DFT results

Within PET-OMat-S (machine-learned potential), In2Ga4PSb5 (Cm) is found to have a Debye temperature from elastic wave velocities of 236.2 K.

LaRhNiSnSb (P4/nmm) (-3% biaxial strain in the (100) plane, other dimensions held) was studied in DFT (r2SCAN), where its N(E) within ~0.2 eV of E_F equals 0.560 states/eV per atom, its strain energy per atom equals 34.60 meV/atom and its average in-plane stress (σ_xx + σ_yy)/2 (tensile > 0) equals -9.517 GPa.